DFT results

Formula, Space group, System, Method, Elastic Debye temperature [K]
orthorhombic In5Ga3As8, "Pmm2, no. 25", "38% unlike-species pairs, Pmm2 ordering", SevenNet-l3i5 (machine-learned potential), 235.9
orthorhombic Sb4N6Se, "Pnnm, no. 58", -, HSE06 hybrid DFT, 244.1
trigonal Ag2ClI, "P3m1, no. 156", -, GFN1-xTB (tight binding), 126.9
InGa2Al3Sb6, R3, -, DFT (PBEsol), 251.5
orthorhombic Al4PAs3, "Amm2, no. 38", -, GFN1-xTB (tight binding), 352.2
tetragonal InAl4N2As3, "I-4m2, no. 119", -, HSE06 hybrid DFT, 412.7
La2W, I4/mmm, -, DFT (PBEsol), 100.5
tetragonal In4GaAs5, "I-4, no. 82", -, r2SCAN meta-GGA, 264.7
tetragonal ZrIr2Au, "P4/mmm, no. 123", -, vdW-DF-cx, 349.0
tetragonal MnLi2SiTe4, "I-42m, no. 121", at the lattice parameters of MgLi2SiTe4, DFT (PBEsol), 168.0
tetragonal Sc2TeSe, "P4/mmm, no. 123", -, r2SCAN meta-GGA, 304.2
orthorhombic Zn4SSe2Te, "Pmm2, no. 25", -, DFT (PBEsol), 273.8
tetragonal LiAlS2, "I-42d, no. 122", -, HSE06 hybrid DFT, 423.9
SrCuO2, Cmmm, -, r2SCAN meta-GGA, 406.1
cubic UIrSb, "F-43m, no. 216", -, r2SCAN meta-GGA, 208.5
In3AlP2Sb2, Amm2, -, PET-OMAD-S (machine-learned potential), 240.0
orthorhombic Hf3NiP, "Cmcm, no. 63", -, r2SCAN meta-GGA, 302.2
rhombohedral LaTlSeTe, "R3m, no. 160", -, r2SCAN meta-GGA, 168.2
tetragonal RbLiHgTe2, "I-4m2, no. 119", -, DFT-LDA, 149.0
orthorhombic Ga4Al3P3As4, "Imm2, no. 44", -, SevenNet-0 (machine-learned potential), 332.7
Ba2SrPbTe4, P2/m, on the lattice of Ba2SrCaTe4, DFT (PBEsol), 180.7
rhombohedral ScCsSe2, "R-3m, no. 166", -, DFT (PBEsol), 247.5
monoclinic Cu2MnSiS3Se, "Cm, no. 8", at the lattice parameters of Cu2CdSiS3Se, DFT (PBEsol), 326.8
monoclinic Ca2NbO3, "C2/m, no. 12", -, PET-OMat-S (machine-learned potential), 551.6